Simulation summary

Calculations on Fe18Al20Si (P2/m) with r²SCAN yield a net magnetization of 0.0 Bohr magnetons per atom. Calculations on La3V4Fe3 (P-3m1) with r²SCAN yield an average volume per atom of 22 Å³ per atom. With r2SCAN+U, we obtain for Cu3NiO6 (R-3m) a ΔH_f of -0.7 eV/atom. Calculations on Li5MgSbTe2 (Imm2) with r2SCAN+rVV10 yield a rigidity modulus of 22 GPa and a modulus of elasticity of 53 GPa. Calculations on ZnMo2O5 (P21/c) with r²SCAN yield an average volume per atom of 11 Å³ per atom. Calculations on YNbCo (P4/mmm) with r²SCAN yield a theoretical VBM–CBM gap of 0.0 eV. With r²SCAN, we obtain for SrW5Ge3 (Pmm2) a ΔH_f of -0.1 eV/atom. Calculations on ZnScNb2N5 (Cm) with r²SCAN yield a ΔH_f of -1.1 eV/atom. With r2SCAN+rVV10, we obtain for Na3CdBiO (010) (Cmcm) a surface energy of 0.5 J/m2. With r2SCAN+rVV10, we obtain for Y2NbS5 (P-1) a ΔH_f of -1.9 eV/atom. With r2SCAN+U, we obtain for La2FeVO6 (P-1) a rigidity modulus of 55 GPa and a modulus of elasticity of 150 GPa. With r2SCAN+U, we obtain for NiAl2GeO6 (R3) an average volume per atom of 9 Å³ per atom. With r²SCAN, we obtain for FeCo4Al3 (P4/mmm) a ΔH_f of -0.4 eV/atom. With a learned potential, on a structure that the potential relaxed and DFT didn't, we obtain for HB3O5 (P21) a volume of the MLFF-optimized structure without DFT optimization of 6.81 Å³ per atom, a MLIP formation energy (MLIP-relaxed structure, no DFT relaxation) of -2.373 eV/atom and a machine-learned force field energy above the hull of competing phases (MLFF-optimised geometry, not optimised by DFT) of 62 meV/atom. With r²SCAN, we obtain for MnGeO4 (Pmn21) a theoretical min. direct gap of 1.47 eV. Calculations on HgZnF4 (I41/a) with derived from G0W0@HSE06 yield a one-shot GW bandgap correction ΔE_g on top of HSE06 of 1.79 eV. Calculations on Mn3Ga2Si4 (Cmcm) with r²SCAN yield a net magnetization of 0.0 Bohr magnetons per atom. Calculations on Ba3Mn2As2Te2 (Pnma) with r2SCAN+rVV10 yield a net magnetization of 0.0 Bohr magnetons per atom. Calculations on CaCr6Sn (P21/m) with r²SCAN yield a net magnetization of 0.0 Bohr magnetons per atom. Calculations on L21 Co2MnSi (210) with r²SCAN yield a WF of 4.2 eV. With r2SCAN+U, we obtain for NiGaO3 (Pna21) an average volume per atom of 10 Å³ per atom. Calculations on Eu(SH)Br (P63mc) with r2SCAN+rVV10 yield a ΔH_f of -1.5 eV/atom. Calculations on CrVTe4 (P21/c) with r2SCAN+rVV10 yield a net magnetization of 0.0 Bohr magnetons per atom. With r²SCAN, we obtain for BaSr5As3 (Fmmm) a net magnetization of 0.0 Bohr magnetons per atom.